First-principles data

| Crystal | System | Functional | Remark | Core-level O 1s binding-energy shift (relative to its element's mean in the defect-free film, mean over 8 sites) [eV] | Core-level O 1s binding-energy shift (relative to its element's mean in the defect-free film, lowest of 8 sites) [eV] | Core-level O 1s binding-energy shift (relative to its element's mean in the defect-free film, highest of 8 sites) [eV] | Scatter (1σ) of the core-level O 1s binding-energy shift (over 8 sites) [eV] |
|---|---|---|---|---|---|---|---|
| low-density a-InGaZnO₄ (ρ = 5.24 g/cm³) | O atom (of those within 4 Å) whose 1s level changes most at an O vacancy holding two H (charge 0) | HSE06 ΔSCF on r2SCAN geometries | not checked against measurements; a learned potential made the glass; some sites include a lasting rearrangement of the glass | 0.07 | -0.93 | 0.85 | 0.55 |